Computed values

MnSb2S4 in C2/m was studied in hybrid DFT (HSE06), where its calculated band gap equals 1.69 eV. Experiment gives MnSb2S4 (phase not stated) a band gap of 1.0 eV (600 to 750 K, thermal gap, electrical conductivity).
AgCuZnGeTe4 in I-4 was studied in r2SCAN+rVV10, where its volume-normalised absorption cross-section of a small spherical particle in water over 400–700 nm equals 7.2 μm²/μm³ and its volume-normalised absorption cross-section of a small spherical particle in water over 700–1350 nm equals 4.9 μm²/μm³.
LiYCu2P2 in P-3m1 was studied in DFT (r2SCAN), where its unscreened Drude ħω_p equals 1.83 eV, its smallest principal Drude plasma energy ħω_p equals 1.78 eV, its first (lowest) plasmon energy equals 16.88 eV, its solar absorptivity of the opaque material equals 56 %, its visible light transmission (VLT) through a 10 nm film equals 31 % and its bandwidth of hyperbolic dispersion equals 0.00 eV.
Ba2CaAs2 in P21/c was studied in r2SCAN+rVV10 shifted to the HSE06 gap, where its static refractive index n(0) equals 2.68, its ε∞ equals 7.17, its real refractive index (589 nm) equals 3.24, its long-wavelength Δn equals 0.074, its 589 nm birefringence equals 0.146 and its direct absorption onset at α = 1 μm⁻¹ equals 2.20 eV.